With DFT (LDA), we obtain for the (10-10) surface of Sn3BiTe4 [R-3m] (4.0 Å film) (remark: doubtful: the cells may differ in a second way, such as a distortion that only some of them made, so their differences needn't come from the stated change) a work function of 5.05 eV.

With r²SCAN+SOC, we obtain for the (0 0 1) face of intermetallic WRh<sub>2</sub> [#141] (11.5 Å film) a work function of 4.97 eV.

Calculations on the (1 0 1) face of intermetallic NbPt<sub>3</sub>Al<sub>2</sub> [#123] (10.9 Å film) with DFT (r2SCAN) yield a work function of 4.49 eV.

Calculations on the (1 0 0) face of D022 MoNi<sub>3</sub> (5.3 Å film) with HISS yield a work function of 4.63 eV.

Calculations on the (1 1 0) face of barium platinum antimonide BaPt<sub>2</sub>Sb<sub>2</sub> [#12] (19.1 Å film) with r²SCAN+rVV10+SOC yield a work function of 3.85 eV.

With hybrid DFT (HSE06), we obtain for a (110) film of TaOsSb (about 13 Å thick (on the ordered crystal's own axes), with P for the outermost Sb) (remark: doubtful) a work function of 4.16 eV.

With DFT (LDA), we obtain for a two-dimensional crystal of Ca<sub>2</sub>FeO<sub>3</sub>Br [#129] (1 layer) (remark: not the ground state) a work function of 5.59 eV.

With r²SCAN+SOC, we obtain for the (010) surface of WMoGe4 [Cmmm] (4.1 Å film) a work function of 4.61 eV.

Calculations on a sheet of WSnS4 [Pmmn] (3 layers) with optB86b-vdW yield a work function of 6.06 eV.

With DFT (PBEsol), we obtain for the (1 0 0) face of intermetallic NbFeNi<sub>2</sub> [#139] (9.0 Å film) a work function of 4.41 eV.

With DFT (PBEsol), we obtain for a (100)-oriented film of vanadium rhodium arsenide VRhAs (about 12 Å thick, with Sb for the outermost As) (remark: doubtful) a work function of 4.15 eV.

Calculations on the (1 0 1) face of lanthanum palladium germanide La<sub>2</sub>Pd<sub>2</sub>Ge [#127] (10.6 Å film) with hybrid DFT (HSE06) yield a work function of 2.92 eV.